Computed values

Compound  Space group  System  Theory  Remark  Result
InGaZnO4  P2/m  Sn on Ga's site next to a vacancy of In, with its cations ordered, on the In site with 6 O neighbours at a mean 2.19 Å, net spin 2 μB at charge +2 and 1 μB at charge +1  r2SCAN meta-GGA  the same atoms are lower as another defect; one charge would lose its carrier to a band; from an extrapolated curve; such values missed their lab check  relaxation energy (charge +2, from the geometry of charge +1) 0.54 eV; Huang Rhys factor (charge +2, from the geometry of charge +1) 16
sinoite (disilicon dinitride oxide)  -  boron atom occupying a silicon lattice site, net spin 2 μB at charge +1 and 1 μB at charge 0  r2SCAN meta-GGA  one charge would lose its carrier to a band; from an extrapolated curve; such values missed their lab check  relaxation energy (charge +1, from the geometry of charge 0) 0.40 eV; Huang Rhys factor (charge +1, from the geometry of charge 0) 5.4